Calculated properties

Compound, Symmetry, Method, Result
LaMnGe3, P63/mmc, DFT-r2SCAN, states at the Fermi level per eV per atom of its element (La 5d) 0.34; states at the Fermi level per eV per atom of its element (La 4f) 0.13; states at the Fermi level per eV per atom of its element (Mn 3d) 0.51; states at the Fermi level per eV per atom of its element (Ge 4s) 0.074; states at the Fermi level per eV per atom of its element (Ge 4p) 0.27
ZnCuMg2, Cmcm, DFT-r2SCAN, states at the Fermi level per eV per atom of its element (Cu 3d) 0.041; states at the Fermi level per eV per atom of its element (Zn 3d) 0.005
Au2Pd7Y3, R-3m, DFT-r2SCAN, states at the Fermi level per eV per atom of its element (Y 4d) 0.50; states at the Fermi level per eV per atom of its element (Pd 4d) 0.22; states at the Fermi level per eV per atom of its element (Au 5d) 0.057
TiPt8Cu2, C2/m, DFT-r2SCAN, states at the Fermi level per eV per atom of its element (Ti 3d) 0.59; states at the Fermi level per eV per atom of its element (Pt 5d) 0.84; states at the Fermi level per eV per atom of its element (Cu 3d) 0.20
Zn5Pt5Sr2, Pmmm, DFT-r2SCAN, states at the Fermi level per eV per atom of its element (Sr 4d) 0.38; states at the Fermi level per eV per atom of its element (Pt 5d) 0.20; states at the Fermi level per eV per atom of its element (Zn 3d) 0.010
CuPtNi3, C2/m, DFT-r2SCAN, states at the Fermi level per eV per atom of its element (Ni 3d) 1.06; states at the Fermi level per eV per atom of its element (Pt 5d) 0.62; states at the Fermi level per eV per atom of its element (Cu 3d) 0.21
TaPtGe, Pnma, DFT-r2SCAN, states at the Fermi level per eV per atom of its element (Ta 5d) 0.80; states at the Fermi level per eV per atom of its element (Pt 5d) 0.33; states at the Fermi level per eV per atom of its element (Ge 4s) 0.010; states at the Fermi level per eV per atom of its element (Ge 4p) 0.16
BiCoSe, Pmn21, DFT-r2SCAN, states at the Fermi level per eV per atom of its element (Bi 6s) 0.019; states at the Fermi level per eV per atom of its element (Bi 6p) 0.11; states at the Fermi level per eV per atom of its element (Co 3d) 0.28; states at the Fermi level per eV per atom of its element (Se 4p) 0.099
Nb6MoCr, I4/mmm, DFT-r2SCAN, states at the Fermi level per eV per atom of its element (Nb 4d) 0.82; states at the Fermi level per eV per atom of its element (Mo 4d) 0.59; states at the Fermi level per eV per atom of its element (Cr 3d) 1.23
ordered Ni2Sb0.5As0.5, Imma, DFT-r2SCAN, states at the Fermi level per eV per atom of its element (Ni 3d) 0.65; states at the Fermi level per eV per atom of its element (Sb 5s) 0.066; states at the Fermi level per eV per atom of its element (Sb 5p) 0.35; states at the Fermi level per eV per atom of its element (As 4s) 0.045; states at the Fermi level per eV per atom of its element (As 4p) 0.37
Ga2CrTi8, Immm, DFT-r2SCAN, states at the Fermi level per eV per atom of its element (Ti 3d) 0.80; states at the Fermi level per eV per atom of its element (Cr 3d) 0.55; states at the Fermi level per eV per atom of its element (Ga 4s) 0.010; states at the Fermi level per eV per atom of its element (Ga 4p) 0.19
BaGa3, P63/mmc, DFT-r2SCAN, states at the Fermi level per eV per atom of its element (Ba 5d) 0.87; states at the Fermi level per eV per atom of its element (Ga 4s) 0.033; states at the Fermi level per eV per atom of its element (Ga 4p) 0.48
Al2Au8Mn, P-1, DFT-r2SCAN, states at the Fermi level per eV per atom of its element (Mn 3d) 0.23; states at the Fermi level per eV per atom of its element (Au 5d) 0.065; states at the Fermi level per eV per atom of its element (Al 3p) 0.33
Fe3MnSi8, P4/mmm, DFT-r2SCAN, states at the Fermi level per eV per atom of its element (Mn 3d) 1.22; states at the Fermi level per eV per atom of its element (Fe 3d) 0.60; states at the Fermi level per eV per atom of its element (Si 3p) 0.099
Er2Os3Ga10, P4/mbm, DFT-r2SCAN, states at the Fermi level per eV per atom of its element (Er 5d) 0.15; states at the Fermi level per eV per atom of its element (Os 5d) 0.40; states at the Fermi level per eV per atom of its element (Ga 4s) 0.018; states at the Fermi level per eV per atom of its element (Ga 4p) 0.11
Zn4Cu4Sr3, Immm, DFT-r2SCAN, states at the Fermi level per eV per atom of its element (Sr 4d) 0.67; states at the Fermi level per eV per atom of its element (Cu 3d) 0.067; states at the Fermi level per eV per atom of its element (Zn 3d) 0.006
IrHf3N, Cmcm, DFT-r2SCAN, states at the Fermi level per eV per atom of its element (Hf 5d) 0.39; states at the Fermi level per eV per atom of its element (Ir 5d) 0.42; states at the Fermi level per eV per atom of its element (N 2p) 0.039
Zn2Mn3N, P4132, DFT-r2SCAN, states at the Fermi level per eV per atom of its element (Mn 3d) 0.67; states at the Fermi level per eV per atom of its element (Zn 3d) 0.010; states at the Fermi level per eV per atom of its element (N 2p) 0.11
Fe7Cr, Fm-3m, DFT-r2SCAN, states at the Fermi level per eV per atom of its element (Cr 3d) 0.54; states at the Fermi level per eV per atom of its element (Fe 3d) 0.72
Bi6AuPd, R-3, r²SCAN+rVV10, states at the Fermi level per eV per atom of its element (Pd 4d) 0.13; states at the Fermi level per eV per atom of its element (Au 5d) 0.062; states at the Fermi level per eV per atom of its element (Bi 6s) 0.029; states at the Fermi level per eV per atom of its element (Bi 6p) 0.48
In5Ni2Ti4, P2/m, DFT-r2SCAN, states at the Fermi level per eV per atom of its element (Ti 3d) 0.65; states at the Fermi level per eV per atom of its element (Ni 3d) 0.31; states at the Fermi level per eV per atom of its element (In 5s) 0.012; states at the Fermi level per eV per atom of its element (In 5p) 0.11
Pt3Rh3Nb2, Pmmm, DFT-r2SCAN, states at the Fermi level per eV per atom of its element (Nb 4d) 0.22; states at the Fermi level per eV per atom of its element (Rh 4d) 0.68; states at the Fermi level per eV per atom of its element (Pt 5d) 0.46
RhNbTa2, P42/mmc, DFT-r2SCAN, states at the Fermi level per eV per atom of its element (Ta 5d) 0.39; states at the Fermi level per eV per atom of its element (Nb 4d) 0.47; states at the Fermi level per eV per atom of its element (Rh 4d) 0.32
RuVTa2, Fm-3m, DFT-r2SCAN, states at the Fermi level per eV per atom of its element (Ta 5d) 0.31; states at the Fermi level per eV per atom of its element (V 3d) 0.77; states at the Fermi level per eV per atom of its element (Ru 4d) 0.20